First-principles data

1. monoclinic ScSeS (space group P2_1), (100) surface plane, t_film = 3.7 Å: DFT (r2SCAN) (remark: doubtful: the cell's symmetry or starting geometry may have kept it from a lower structure) workfunction 4.63 eV
2. LaAg3Sb2 (space group P-3m1), neutral Sb-on-Ag antisite (6-fold site), 36-atom cell, from the pure elements: hybrid DFT (HSE06) (remark: doubtful: it includes the strain energy of another functional's geometry) ΔE_f 1.86 eV
3. orthorhombic Ti3SiO (space group Cmcm), arsenic at the silicon position, 1/6 substitution: DFT (r2SCAN) density of electronic states g(E) within roughly 0.4 eV on either side of the Fermi level 0.481 states/eV per atom
4. hexagonal Hf6RuGa2 (space group P-62m), lead at the gallium position, 1/6 substitution: hybrid DFT (HSE06) density of electronic states g(E) within roughly 0.4 eV on either side of the Fermi level 0.698 states/eV per atom
5. Sc4InC2S (space group P-6m2): DFT (r2SCAN) density of electronic states g(E) within roughly 0.4 eV on either side of the Fermi level 0.275 states/eV per atom
6. tetragonal Fe5Pt4Pd (space group P4/mmm), (101) surface plane, t_film = 10.6 Å: DFT (LDA) density of electronic states g(E) within roughly 0.2 eV on either side of the Fermi level 0.895 states/eV per atom, DOS spin polarization near E_F -51.57 %, largest single-site spin moment (m_max) 3.157 Bohr magnetons
7. triclinic Sb3SeS2 (space group P1): HSE06+D3(BJ) (remark: doubtful: it includes the strain energy of another functional's geometry) SbSe–SbS mixing energy (Imm2 endmembers as reference) 4.825 meV atom⁻¹
8. orthorhombic copper indium sulfide (space group Pna2_1), (010) surface plane, t_film = 15.5 Å: hybrid DFT (HSE06) IP 5.87 eV [measured: CuInS2 (I-42d): ionisation energy = 5.05 eV]